Calculated properties

Fd-3m Si(100) on I-42d SiO2(100), fit 3; r2SCAN+rVV10 with HSE06 band edges; valence offset (film less substrate) 4.39 eV; conduction offset (film less substrate) -2.32 eV; vs experiment: the interface of Si with SiO2 (amorphous): conduction band offset 3.25 eV (SiO2's edge is the higher, film, Fowler-Nordheim tunnelling barrier height); the interface of SiO2 with Si: valence band offset 4.7 eV (Si's edge is the higher, hole barrier from Si valence band into thermal oxide valence band)
cubic chromium nitride (100)/orthorhombic PtGeSe (100) heterointerface, coincidence cell 3; r2SCAN+rVV10 with HSE06 band edges; valence offset (film less substrate) -0.335 eV; conduction offset (film less substrate) 0.386 eV
cubic calcium selenide (100)/cubic gallium arsenide (100) heterointerface, coincidence cell 2; r2SCAN+rVV10 with HSE06 band edges; valence offset (film less substrate) -1.18 eV; conduction offset (film less substrate) 0.360 eV
orthorhombic lead bromide (001)/cubic gallium arsenide (111)B heterointerface; r2SCAN+rVV10 with HSE06 band edges; valence offset (film less substrate) -2.02 eV; conduction offset (film less substrate) 0.188 eV